At the RPBE level, the (110) surface plane of SnSiO4 in #20 (10.2 Å thick film) (remark: doubtful: it includes the strain energy of another functional's geometry) shows a surface energy of 0.6 J/m². According to GGA-PBEsol, the (100) surface plane of Ni3Fe in #139 (5.2 Å thick film) has a surface energy of 2.7 J/m². At the GGA-PBEsol level, the (11-20) surface of Sc2SeTe2 in P-6m2 (6.5 Å film) (remark: doubtful: it includes the strain energy of another functional's geometry) shows a surface energy of 0.6 J/m². According to GGA-PBE, the (001) surface plane of Nb3N5 in #63 (5.2 Å thick film) has a surface energy of 1.5 J/m². At the GGA-PBE level, the (100) surface plane of In3P2As in #44 (6.3 Å thick film) (remark: doubtful: it includes the strain energy of another functional's geometry) shows a surface energy of 0.6 J/m². At the MACE-MPA-0+D3(BJ) (machine-learned potential) level, the (100) surface plane of Cu3In2AlO6 in #12 (10.1 Å thick film) shows a surface energy of 1.5 J/m². At the r²SCAN level, the (010) surface plane of Pd2SiGe in #26 (18.5 Å thick film) shows a surface energy of 1.6 J/m². At the GGA-PBEsol level, the (110) surface plane of CuTe in #225 (3.8 Å thick film) shows a surface energy of 0.6 J/m². According to GGA-PBE, the (100) surface plane of Ti2IrNiGe2 in #31 (7.7 Å thick film) has a surface energy of 2.0 J/m². At the GGA-PBEsol level, the (100) surface plane of Li3AgCl3Br in #107 (12.9 Å thick film) (remark: doubtful: it includes the strain energy of another functional's geometry) shows a surface energy of 0.2 J/m². According to GGA-PBEsol, the (110) surface plane of BaSrO2 in #123 (5.4 Å thick film) has a surface energy of 0.4 J/m². According to LDA, the (0001) surface of rhombohedral Sb in R-3m (7.4 Å film) has a surface energy of 0.3 J/m².